crystal, symmetry, functional, remark, energy relative to the wurtzite structure [meV/atom]
zinc blende cadmium(II) sulfide, -, LDA (VWN), doubtful: it includes the strain energy of another functional's geometry, 0.94
zinc blende cadmium(II) selenide, "F-43m, #216", AM05, doubtful: it includes the strain energy of another functional's geometry, -1.14
zinc blende ZnO, -, DFT-PBEsol, -, 6.79
rhombohedral zinc telluride, "R3m, #160", DFT (r2SCAN), -, -5.32